formula & space group & method & permittivity at 633 nm (ε1) & permittivity at 633 nm (ε2) \\
\hline
orthorhombic Nb$_{12}$PdIn$_{3}$ & Pmmm, orthorhombic & r2SCAN & -8.0 & 30 \\
tetragonal Ba$_{2}$RhN$_{2}$ & I4/mmm, tetragonal & r2SCAN & 11 & 4.7 \\
tetragonal SrPtIn$_{5}$ & P4/mmm, tetragonal & r2SCAN & -17 & 23 \\
monoclinic Ca$_{2}$NiGa$_{3}$ & Cm, monoclinic & r2SCAN & -0.72 & 21 \\
tetragonal Zn$_{11}$Sn & I4$_{1}$/amd, tetragonal & r2SCAN & -43 & 37 \\
cubic CrMnAs & F$\bar{4}$3m, cubic & r2SCAN & 8.2 & 9.4 \\
orthorhombic Mg$_{5}$Pd$_{2}$Pt & Pbam, orthorhombic & r2SCAN & -12 & 10 \\
orthorhombic Pd$_{2}$Al & Pnma, orthorhombic & r2SCAN & -9.5 & 17 \\
PtAg2Ga8 & C2/m & r2SCAN & -15 & 37 \\
hexagonal SrAlSi & P6$_{3}$/mmc, hexagonal & r2SCAN & 8.8 & 5.1 \\
orthorhombic CaPdGa$_{3}$ & Cmcm, orthorhombic & r2SCAN & -3.5 & 23 \\
VCrAl & P3m1 & r2SCAN & 14 & 21 \\
hcp Pt & P63/mmc & r2SCAN & -20 & 16 \\
orthorhombic Ba$_{8}$Au$_{2}$In$_{3}$ & Cmmm, orthorhombic & r2SCAN & -3.6 & 13 \\
Ba2InAl & Amm2 & r2SCAN & -0.12 & 13 \\
rhombohedral BaNiRh$_{2}$ & R$\bar{3}$m, rhombohedral & r2SCAN & -6.9 & 14 \\
tetragonal YPt$_{6}$In & P4/mmm, tetragonal & r2SCAN & 7.7 & 29 \\
Cu2Zn4Al & Cmmm & r2SCAN & -20 & 34 \\
La2Ru & P42/mnm & r2SCAN & -0.04 & 21 \\
AuNi$_2$FeN & P4/mmm, #123 & r2SCAN & 0.63 & 17 \\
tetragonal Zr$_{2}$Ag & I4/mmm, tetragonal & r2SCAN & -0.12 & 25 \\
orthorhombic Zn$_{5}$Ga$_{2}$Al$_{2}$ & Imma, orthorhombic & r2SCAN & -44 & 35 \\
orthorhombic YNb$_{2}$Ru$_{5}$B$_{2}$ & Cmmm, orthorhombic & r2SCAN & 19 & 30 \\
monoclinic Y$_{6}$Bi$_{5}$Te & C2/m, monoclinic & r2SCAN+rVV10 & 12 & 12 \\